According to r2SCAN, an O atom (bonded to 3 Ga; 2.91 Å from the defect) at an O vacancy (charge +2; the missing O was bonded to 3 Ga; nearest metals Ga at 2.1 Å, Ga at 2.6 Å, Ga at 2.7 Å, Ga at 3.1 Å and Ga at 3.4 Å) in amorphous InGaO_x (In/Ga = 1/5) (remark: not checked against measurements; a learned potential made the glass; includes a lasting rearrangement of the glass; without the cell's charged background, about 0.2 eV higher per unit of positive charge; with the core hole its sign may differ) has an initial-state O 1s binding-energy shift (relative to its element's mean in the defect-free film) of 0.71 eV and an initial-state O 1s binding-energy shift (relative to the same atom without the defect) of 0.52 eV.
At the transition-state theory on rev-vdW-DF2//r²SCAN+rVV10 level, the reaction Hf(NMe2)4 → Hf(NMe2)3* + NMe2* (Hf(NMe2)4 = tetrakis(dimethylamido)hafnium) at a full inhibitor layer of hexafluoroacetylacetone (enol) (bound by Hhfac → C5HO2F6* + ½ H2; 2.5 per nm²) on clean Ru(0001) surface (at a gas pressure of 10 Pa, in a 1.57 nm² simulation cell) (remark: not checked against measurements; an unconfirmed saddle; the inhibitors move aside, over an unknown barrier; the product can fall back, so it assumes a further step that takes 1 s; with estimated vibrations) shows a log10 of the net rate per site in s⁻¹, ignoring competing reactions (150 °C) of -23.3, a log10 of the net rate per site in s⁻¹, ignoring competing reactions (250 °C) of -21.8 and a log10 of the net rate per site in s⁻¹, ignoring competing reactions (350 °C) of -21.5.